compound & space group & case & method & remark & result \\
\hline
SnPt4S3Se7 & P3m1 & - & r2SCAN+D3(BJ) & - & atomic volume 21.2 Å3/atom \\
MgHg2ZnTe4 & R3m & - & r2SCAN meta-GGA & doubtful: it includes the strain energy of another functional's geometry & formation enthalpy -0.48 eV/atom \\
Y2SeH4 & R-3m & - & vdW-DF-C09 & - & m_h* (harmonic average over directions) 0.090 m_0 \\
Zn4GeTeSe4 & I4/m & - & PET-OMat-S (machine-learned potential) & - & formation enthalpy -0.32 eV/atom \\
MnGeF6 & P-1 & - & r2SCAN meta-GGA & - & net magnetic moment μ 0.00 μ_B/atom \\
Ag2CdBr2I2 & P1 & - & GFN1-xTB (tight binding) & - & m_h* (harmonic average over directions) 0.929 m_0; VRH shear modulus G 5.10 GPa; E_Hill 13.45 GPa; Hill-averaged Poisson ratio 0.319; longitudinal sound velocity v_l (polycrystalline) 1.955 km s⁻¹ \\
GeSiCSn & I212121 & +2% uniaxial strain along [010], other dimensions held & GGA-PBEsol & - & calculated minimum direct band gap 0.783 eV \\
ZrB12 & Fm-3m & +1.2% biaxial strain in the (111) plane & HSE06 hybrid DFT & - & frequency of the lowest Γ-point optical mode (negative values denote imaginary frequencies) 193.7 cm⁻¹ \\
Fe3Ni7 & C2/m & +4.5% biaxial strain in the (001) plane & PET-OMat-S (machine-learned potential) & - & strain energy E_s 38.83 meV atom⁻¹; average in-plane stress (tensile positive) 11.70 GPa \\
YInCl6 & C2/m & - & rev-vdW-DF2 & - & formation enthalpy -1.85 eV/atom \\
La2YScO6 & P-6m2 & - & r2SCAN meta-GGA & - & formation enthalpy -3.52 eV/atom \\
NbS2 & - & sheet, -1% uniaxial strain in its plane, at right angles to a shortest lattice vector & GGA-PBEsol & without LO-TO splitting & highest-frequency Γ mode without LO–TO splitting 407 cm⁻¹ \\
FeRhPd2 & P4/mmm & - & PET-OMat-S (machine-learned potential) & - & VRH shear modulus G 74.41 GPa; E_Hill 190.7 GPa; c11 203.2 GPa; c12 125.9 GPa; c13 111.1 GPa; c33 203.9 GPa \\
MnMoIr6 & P-6m2 & spins 120° spiral & DFT-LDA & - & largest on-site spin moment 1.775 μ_B \\
Cu3SbS4 & P-43m & - & GGA-PBEsol & - & electronic density of states near the Fermi level (within about 0.2 eV) 0.445 states/eV per atom \\
NbNi & Pmma & +1.2% uniaxial strain along [001] & PET-OMat-S (machine-learned potential) & - & atomic volume 14.5 Å3/atom \\